{"compound": "tetragonal CsPb2Br5", "method": "DFT (r2SCAN)", "remark": "doubtful: it includes the strain energy of another functional's geometry", "E_f [eV atom⁻¹]": -1.47}
{"compound": "InSc2N3", "space_group": "Immm", "method": "PET-OMat-S (machine-learned potential)", "Hill shear modulus [GPa]": 115.1, "Hill-averaged Young's modulus [GPa]": 284.4}
{"compound": "Ba3CaBr8", "space_group": "Pm-3m", "method": "DFT (LDA)", "direction-averaged hole mass m_h (harmonic mean) [m_e]": 0.893}
{"compound": "Hf2ZrTiS2Se6", "space_group": "Cm", "system": "(100) biaxial strain, ε = +1.5%", "method": "rev-vdW-DF2", "strain energy E_s [meV/atom]": 3.886, "avg. in-plane stress (+ = tension) [GPa]": 1.875}
{"compound": "Ba3Ti2SnO9", "space_group": "Cmmm", "system": "(001) biaxial strain, ε = -2%", "method": "DFT-PBE", "remark": "doubtful", "electron effective mass [m_e]": 1.52}
{"compound": "VSnS3Se", "space_group": "P3m1", "method": "DFT (LDA)", "near-Fermi-level density of states (DOS, window half-width ≈ 0.2 eV) [states/eV per atom]": 0.285, "near-E_F spin polarization [%]": 82.19, "max. atomic spin moment m_s [μB]": 1.316}
{"compound": "211 MAX phase Ti2AlC", "system": "pressure: 12 GPa", "experiment": "Ti2AlC (MAX phase, P63/mmc) at ambient pressure: band gap = 0 eV (a metal, no gap)", "method": "DFT (LDA)", "theoretical energy gap [eV]": 0.00}
{"compound": "SbVSe4", "space_group": "P-6m2", "system": "(0001) biaxial strain, ε = -2%", "method": "PBE+D3(BJ)", "near-Fermi-level density of states (DOS, window half-width ≈ 0.2 eV) [states/eV per atom]": 0.429, "near-E_F spin polarization [%]": -26.91, "max. atomic spin moment m_s [μB]": 0.927, "strain energy E_s [meV/atom]": 7.553, "avg. in-plane stress (+ = tension) [GPa]": -2.411}
{"compound": "hexagonal lanthanum oxide", "space_group": "P-3m1", "system": "biaxially strained by +3% in the (0001) plane, cell otherwise fixed", "method": "DFT-PBEsol", "strain energy E_s [meV/atom]": 27.60, "avg. in-plane stress (+ = tension) [GPa]": 8.848}
{"compound": "Gd2CoC4", "space_group": "Ibam", "method": "PBE+U", "lattice parameter a [Å]": 7.478, "unit-cell parameter b [Å]": 9.856, "unit cell dimension c [Å]": 5.117}
{"compound": "ScTaCl8", "space_group": "P2", "system": "[010]–[100] shear strain: +6.75%", "method": "GLLB-SC", "remark": "doubtful", "direction-averaged hole mass m_h (harmonic mean) [m_e]": 2.283}
{"compound": "Li2TiF6", "space_group": "P42/mnm", "system": "-4.5% biaxial strain in the (001) plane, other dimensions held", "method": "hybrid DFT (HSE06)", "theoretical energy gap [eV]": 6.70}
{"compound": "PbSiN2", "space_group": "P-6m2", "method": "rev-vdW-DF2", "near-Fermi-level density of states (DOS, window half-width ≈ 0.2 eV) [states/eV per atom]": 0.603, "⟨v_F⟩ [10⁵ m/s]": 4.383}
{"compound": "Sr3MnAlO6", "space_group": "C2/c", "method": "PBE+U", "E_f [eV atom⁻¹]": -2.93}
{"compound": "Al3GaAs4", "space_group": "P-43m", "method": "PBEsol+D3(BJ)", "direction-averaged hole mass m_h (harmonic mean) [m_e]": 0.173}
{"compound": "cubic rubidium copper trifluoride", "method": "DFT (LDA)", "E_f [eV atom⁻¹]": -2.26}
{"compound": "InVNbO6", "space_group": "P42nm", "method": "DFT (r2SCAN)", "magnetic moment [μ_B/atom]": 0.11}
{"compound": "Al4PAs3", "space_group": "Cm", "system": "(001) biaxial strain, ε = -2.25%", "method": "DFT-PBEsol", "remark": "without LO-TO splitting", "highest phonon wavenumber at q = 0 (without LO–TO splitting) [cm-1]": 420}
{"compound": "MgZn5O6", "space_group": "R3", "method": "DFT-PBE", "lattice parameter a [Å]": 5.694, "unit cell dimension c [Å]": 15.86, "density ρ [g cm⁻³]": 5.005, "average nearest-neighbour interatomic distance [Å]": 1.996, "shortest O–neighbor distance in the first coordination shell [Å]": 1.984, "largest O–ligand distance in the first coordination shell [Å]": 2.021}
{"compound": "HfSnSi2O8", "space_group": "Immm", "method": "DFT-PBEsol", "remark": "without LO-TO splitting", "highest phonon wavenumber at q = 0 (without LO–TO splitting) [cm-1]": 862}
{"compound": "TaW2HfSe8", "space_group": "P-6m2", "method": "DFT (LDA)", "near-Fermi-level density of states (DOS, window half-width ≈ 0.4 eV) [states/eV per atom]": 0.310}
{"compound": "LiGaF4", "space_group": "P-43m", "method": "DFT-PBE", "minimum optical phonon frequency ω_min at the Γ point (imaginary modes negative) [cm-1]": 127.4}
{"compound": "CsW2N6", "space_group": "Fd-3m", "method": "PET-MAD-S 1.6 (machine-learned potential)", "bulk modulus B_0 [GPa]": 96}
{"compound": "pyrite-type HAlO2", "system": "+2.4% [001] uniaxial strain", "method": "DFT-PBEsol", "electron effective mass [m_e]": 0.36}